Simulation summary

## gaseous HfCl2(NMe2)2, name: dichlorobis(dimethylamido)hafnium
G0W0@ωB97X-D3(BJ)//ωB97X-D3(BJ) results
remark: not checked against measurements
binding energy of the occupied level numbered 7 from the HOMO, degenerate sets counted once: 12.0 eV
binding energy of the occupied level numbered 8 from the HOMO, degenerate sets counted once: 12.3 eV
binding energy of the occupied level numbered 9 from the HOMO, degenerate sets counted once: 12.7 eV
binding energy of the occupied level numbered 10 from the HOMO, degenerate sets counted once: 13.5 eV
binding energy of the occupied level numbered 11 from the HOMO, degenerate sets counted once: 14.2 eV
binding energy of the occupied level numbered 12 from the HOMO, degenerate sets counted once: 15.5 eV

## gaseous Ta(NtBu)Cl3, name: (tert-butylimido)trichlorotantalum
G0W0@ωB97X-D3(BJ)//ωB97X-D3(BJ) results
remark: not checked against measurements
binding energy of the occupied level numbered 7 from the HOMO, degenerate sets counted once: 13.4 eV
binding energy of the occupied level numbered 8 from the HOMO, degenerate sets counted once: 13.4 eV
binding energy of the occupied level numbered 9 from the HOMO, degenerate sets counted once: 14.0 eV
binding energy of the occupied level numbered 10 from the HOMO, degenerate sets counted once: 14.2 eV
binding energy of the occupied level numbered 11 from the HOMO, degenerate sets counted once: 15.5 eV
binding energy of the occupied level numbered 12 from the HOMO, degenerate sets counted once: 15.9 eV

## gaseous Rh(acac)(C2H4)2, name: (acetylacetonato)bis(ethylene)rhodium
G0W0@ωB97X-D3(BJ)//ωB97X-D3(BJ) results
remark: not checked against measurements
binding energy of the occupied level numbered 7 from the HOMO, degenerate sets counted once: 10.5 eV
binding energy of the occupied level numbered 8 from the HOMO, degenerate sets counted once: 11.0 eV
binding energy of the occupied level numbered 9 from the HOMO, degenerate sets counted once: 11.2 eV
binding energy of the occupied level numbered 10 from the HOMO, degenerate sets counted once: 12.0 eV
binding energy of the occupied level numbered 11 from the HOMO, degenerate sets counted once: 12.6 eV
binding energy of the occupied level numbered 12 from the HOMO, degenerate sets counted once: 12.8 eV

## gaseous CH2Ph, name: benzyl radical
G0W0@ωB97X-D3(BJ)//ωB97X-D3(BJ) results
remark: not checked against measurements
binding energy of the occupied level numbered 7 from the HOMO, degenerate sets counted once: 12.6 eV
binding energy of the occupied level numbered 8 from the HOMO, degenerate sets counted once: 12.9 eV
binding energy of the occupied level numbered 9 from the HOMO, degenerate sets counted once: 13.9 eV
binding energy of the occupied level numbered 10 from the HOMO, degenerate sets counted once: 14.3 eV
binding energy of the occupied level numbered 11 from the HOMO, degenerate sets counted once: 14.6 eV
binding energy of the occupied level numbered 12 from the HOMO, degenerate sets counted once: 15.8 eV

## gaseous WF5(SH), name: pentafluoro(sulfanyl)tungsten
G0W0@ωB97X-D3(BJ)//ωB97X-D3(BJ) results
remark: not checked against measurements
binding energy of the occupied level numbered 7 from the HOMO, degenerate sets counted once: 15.8 eV
binding energy of the occupied level numbered 8 from the HOMO, degenerate sets counted once: 16.6 eV
binding energy of the occupied level numbered 9 from the HOMO, degenerate sets counted once: 17.5 eV
binding energy of the occupied level numbered 10 from the HOMO, degenerate sets counted once: 18.2 eV
binding energy of the occupied level numbered 11 from the HOMO, degenerate sets counted once: 18.5 eV
binding energy of the occupied level numbered 12 from the HOMO, degenerate sets counted once: 19.2 eV

## gaseous HfEt(NMe2)3, name: tris(dimethylamido)(ethyl)hafnium
G0W0@ωB97X-D3(BJ)//ωB97X-D3(BJ) results
remark: not checked against measurements
binding energy of the occupied level numbered 7 from the HOMO, degenerate sets counted once: 13.0 eV
binding energy of the occupied level numbered 8 from the HOMO, degenerate sets counted once: 13.8 eV
binding energy of the occupied level numbered 9 from the HOMO, degenerate sets counted once: 14.4 eV
binding energy of the occupied level numbered 10 from the HOMO, degenerate sets counted once: 15.0 eV
binding energy of the occupied level numbered 11 from the HOMO, degenerate sets counted once: 15.4 eV
binding energy of the occupied level numbered 12 from the HOMO, degenerate sets counted once: 16.0 eV

## gaseous Mo(CO)4(NH3), name: amminetetracarbonylmolybdenum
G0W0@ωB97X-D3(BJ)//ωB97X-D3(BJ) results
remark: not checked against measurements
binding energy of the occupied level numbered 7 from the HOMO, degenerate sets counted once: 14.5 eV
binding energy of the occupied level numbered 8 from the HOMO, degenerate sets counted once: 15.3 eV
binding energy of the occupied level numbered 9 from the HOMO, degenerate sets counted once: 17.5 eV
binding energy of the occupied level numbered 10 from the HOMO, degenerate sets counted once: 18.1 eV
binding energy of the occupied level numbered 11 from the HOMO, degenerate sets counted once: 18.3 eV
binding energy of the occupied level numbered 12 from the HOMO, degenerate sets counted once: 18.5 eV

## gaseous PtMe2, name: dimethylplatinum
G0W0@ωB97X-D3(BJ)//ωB97X-D3(BJ) results
remark: not checked against measurements
binding energy of the occupied level numbered 7 from the HOMO, degenerate sets counted once: 14.4 eV
binding energy of the occupied level numbered 8 from the HOMO, degenerate sets counted once: 14.7 eV
binding energy of the occupied level numbered 9 from the HOMO, degenerate sets counted once: 22.1 eV

## gaseous SiF(NHMe), name: fluoro(methylamido)silicon
G0W0@ωB97X-D3(BJ)//ωB97X-D3(BJ) results
binding energy of the occupied level numbered 7 from the HOMO, degenerate sets counted once: 15.7 eV
binding energy of the occupied level numbered 8 from the HOMO, degenerate sets counted once: 16.8 eV
binding energy of the occupied level numbered 9 from the HOMO, degenerate sets counted once: 18.4 eV

## gaseous BMe(NMe2), name: (dimethylamido)(methyl)boron
G0W0@ωB97X-D3(BJ)//ωB97X-D3(BJ) results
remark: not checked against measurements
binding energy of the occupied level numbered 7 from the HOMO, degenerate sets counted once: 14.1 eV
binding energy of the occupied level numbered 8 from the HOMO, degenerate sets counted once: 14.1 eV
binding energy of the occupied level numbered 9 from the HOMO, degenerate sets counted once: 14.4 eV
binding energy of the occupied level numbered 10 from the HOMO, degenerate sets counted once: 15.7 eV
binding energy of the occupied level numbered 11 from the HOMO, degenerate sets counted once: 16.0 eV
binding energy of the occupied level numbered 12 from the HOMO, degenerate sets counted once: 17.1 eV

## gaseous IF2, name: iodine difluoride
G0W0@ωB97X-D3(BJ)//ωB97X-D3(BJ) results
remark: not checked against measurements
binding energy of the occupied level numbered 7 from the HOMO, degenerate sets counted once: 14.9 eV
binding energy of the occupied level numbered 8 from the HOMO, degenerate sets counted once: 14.9 eV
binding energy of the occupied level numbered 9 from the HOMO, degenerate sets counted once: 15.5 eV
binding energy of the occupied level numbered 10 from the HOMO, degenerate sets counted once: 15.9 eV
binding energy of the occupied level numbered 11 from the HOMO, degenerate sets counted once: 17.3 eV
binding energy of the occupied level numbered 12 from the HOMO, degenerate sets counted once: 23.1 eV

## gaseous Se(SH), name: (sulfanyl)selenium
G0W0@ωB97X-D3(BJ)//ωB97X-D3(BJ) results
remark: not checked against measurements
binding energy of the occupied level numbered 7 from the HOMO, degenerate sets counted once: 12.8 eV
binding energy of the occupied level numbered 8 from the HOMO, degenerate sets counted once: 14.9 eV
binding energy of the occupied level numbered 9 from the HOMO, degenerate sets counted once: 19.9 eV
binding energy of the occupied level numbered 10 from the HOMO, degenerate sets counted once: 20.7 eV
binding energy of the occupied level numbered 11 from the HOMO, degenerate sets counted once: 24.6 eV

## gaseous ZrH2F, name: fluorodihydridozirconium
G0W0@ωB97X-D3(BJ)//ωB97X-D3(BJ) results
remark: not checked against measurements
binding energy of the occupied level numbered 7 from the HOMO, degenerate sets counted once: 37.7 eV
binding energy of the occupied level numbered 8 from the HOMO, degenerate sets counted once: 38.4 eV
binding energy of the occupied level numbered 9 from the HOMO, degenerate sets counted once: 39.3 eV

## gaseous MoMe(CO), name: carbonyl(methyl)molybdenum
G0W0@ωB97X-D3(BJ)//ωB97X-D3(BJ) results
remark: not checked against measurements
binding energy of the occupied level numbered 7 from the HOMO, degenerate sets counted once: 15.3 eV
binding energy of the occupied level numbered 8 from the HOMO, degenerate sets counted once: 15.9 eV
binding energy of the occupied level numbered 9 from the HOMO, degenerate sets counted once: 16.3 eV
binding energy of the occupied level numbered 10 from the HOMO, degenerate sets counted once: 16.7 eV
binding energy of the occupied level numbered 11 from the HOMO, degenerate sets counted once: 19.6 eV
binding energy of the occupied level numbered 12 from the HOMO, degenerate sets counted once: 20.7 eV

## gaseous MoOCl(NEt2), name: chloro(diethylamido)oxomolybdenum
G0W0@ωB97X-D3(BJ)//ωB97X-D3(BJ) results
remark: not checked against measurements; a ground state's spin is unsure
binding energy of the occupied level numbered 7 from the HOMO, degenerate sets counted once: 11.4 eV
binding energy of the occupied level numbered 8 from the HOMO, degenerate sets counted once: 11.5 eV
binding energy of the occupied level numbered 9 from the HOMO, degenerate sets counted once: 11.9 eV
binding energy of the occupied level numbered 10 from the HOMO, degenerate sets counted once: 12.6 eV
binding energy of the occupied level numbered 11 from the HOMO, degenerate sets counted once: 12.7 eV
binding energy of the occupied level numbered 12 from the HOMO, degenerate sets counted once: 12.8 eV

## gaseous NiCl(OH), name: chloro(hydroxo)nickel
G0W0@ωB97X-D3(BJ)//ωB97X-D3(BJ) results
remark: not checked against measurements
binding energy of the occupied level numbered 7 from the HOMO, degenerate sets counted once: 12.3 eV
binding energy of the occupied level numbered 8 from the HOMO, degenerate sets counted once: 12.4 eV
binding energy of the occupied level numbered 9 from the HOMO, degenerate sets counted once: 12.4 eV
binding energy of the occupied level numbered 10 from the HOMO, degenerate sets counted once: 13.0 eV
binding energy of the occupied level numbered 11 from the HOMO, degenerate sets counted once: 13.6 eV
binding energy of the occupied level numbered 12 from the HOMO, degenerate sets counted once: 13.8 eV

## gaseous YH2(OH), name: dihydrido(hydroxo)yttrium
G0W0@ωB97X-D3(BJ)//ωB97X-D3(BJ) results
remark: not checked against measurements
binding energy of the occupied level numbered 7 from the HOMO, degenerate sets counted once: 33.6 eV

## gaseous SeEtCl, name: chloro(ethyl)selenium
G0W0@ωB97X-D3(BJ)//ωB97X-D3(BJ) results
binding energy of the occupied level numbered 7 from the HOMO, degenerate sets counted once: 14.1 eV
binding energy of the occupied level numbered 8 from the HOMO, degenerate sets counted once: 15.3 eV
binding energy of the occupied level numbered 9 from the HOMO, degenerate sets counted once: 16.3 eV
binding energy of the occupied level numbered 10 from the HOMO, degenerate sets counted once: 19.9 eV

## gaseous InMe(OSiMe3), name: methyl(trimethylsiloxo)indium
G0W0@ωB97X-D3(BJ)//ωB97X-D3(BJ) results
remark: not checked against measurements
binding energy of the occupied level numbered 7 from the HOMO, degenerate sets counted once: 12.9 eV
binding energy of the occupied level numbered 8 from the HOMO, degenerate sets counted once: 13.3 eV
binding energy of the occupied level numbered 9 from the HOMO, degenerate sets counted once: 13.6 eV
binding energy of the occupied level numbered 10 from the HOMO, degenerate sets counted once: 14.2 eV
binding energy of the occupied level numbered 11 from the HOMO, degenerate sets counted once: 15.6 eV
binding energy of the occupied level numbered 12 from the HOMO, degenerate sets counted once: 21.7 eV

## gaseous Si(CH2SiMe3)F3, name: trifluoro(trimethylsilylmethyl)silane
G0W0@ωB97X-D3(BJ)//ωB97X-D3(BJ) results
binding energy of the occupied level numbered 7 from the HOMO, degenerate sets counted once: 15.0 eV
binding energy of the occupied level numbered 8 from the HOMO, degenerate sets counted once: 15.1 eV
binding energy of the occupied level numbered 9 from the HOMO, degenerate sets counted once: 15.1 eV
binding energy of the occupied level numbered 10 from the HOMO, degenerate sets counted once: 15.7 eV
binding energy of the occupied level numbered 11 from the HOMO, degenerate sets counted once: 15.8 eV
binding energy of the occupied level numbered 12 from the HOMO, degenerate sets counted once: 16.2 eV

## gaseous Rh(EtCp)(CO), name: carbonyl(ethylcyclopentadienyl)rhodium
G0W0@ωB97X-D3(BJ)//ωB97X-D3(BJ) results
remark: not checked against measurements; a ground state's spin is unsure
binding energy of the occupied level numbered 7 from the HOMO, degenerate sets counted once: 12.5 eV
binding energy of the occupied level numbered 8 from the HOMO, degenerate sets counted once: 13.3 eV
binding energy of the occupied level numbered 9 from the HOMO, degenerate sets counted once: 13.8 eV
binding energy of the occupied level numbered 10 from the HOMO, degenerate sets counted once: 14.2 eV
binding energy of the occupied level numbered 11 from the HOMO, degenerate sets counted once: 14.6 eV
binding energy of the occupied level numbered 12 from the HOMO, degenerate sets counted once: 14.9 eV

## gaseous BH(OiPr), name: hydrido(isopropoxo)boron
G0W0@ωB97X-D3(BJ)//ωB97X-D3(BJ) results
remark: not checked against measurements
binding energy of the occupied level numbered 7 from the HOMO, degenerate sets counted once: 14.3 eV
binding energy of the occupied level numbered 8 from the HOMO, degenerate sets counted once: 14.4 eV
binding energy of the occupied level numbered 9 from the HOMO, degenerate sets counted once: 14.7 eV
binding energy of the occupied level numbered 10 from the HOMO, degenerate sets counted once: 15.1 eV
binding energy of the occupied level numbered 11 from the HOMO, degenerate sets counted once: 15.5 eV
binding energy of the occupied level numbered 12 from the HOMO, degenerate sets counted once: 16.1 eV

## gaseous Mo(OAc)3, name: tris(acetato)molybdenum
G0W0@ωB97X-D3(BJ)//ωB97X-D3(BJ) results
remark: not checked against measurements
binding energy of the occupied level numbered 7 from the HOMO, degenerate sets counted once: 12.6 eV
binding energy of the occupied level numbered 8 from the HOMO, degenerate sets counted once: 13.9 eV
binding energy of the occupied level numbered 9 from the HOMO, degenerate sets counted once: 14.2 eV
binding energy of the occupied level numbered 10 from the HOMO, degenerate sets counted once: 14.6 eV
binding energy of the occupied level numbered 11 from the HOMO, degenerate sets counted once: 16.1 eV
binding energy of the occupied level numbered 12 from the HOMO, degenerate sets counted once: 16.2 eV

## gaseous Fe(acac), name: (acetylacetonato)iron
G0W0@ωB97X-D3(BJ)//ωB97X-D3(BJ) results
remark: not checked against measurements; a ground state's spin is unsure
binding energy of the occupied level numbered 7 from the HOMO, degenerate sets counted once: 11.4 eV
binding energy of the occupied level numbered 8 from the HOMO, degenerate sets counted once: 11.5 eV
binding energy of the occupied level numbered 9 from the HOMO, degenerate sets counted once: 12.4 eV
binding energy of the occupied level numbered 10 from the HOMO, degenerate sets counted once: 12.6 eV
binding energy of the occupied level numbered 11 from the HOMO, degenerate sets counted once: 12.7 eV
binding energy of the occupied level numbered 12 from the HOMO, degenerate sets counted once: 12.8 eV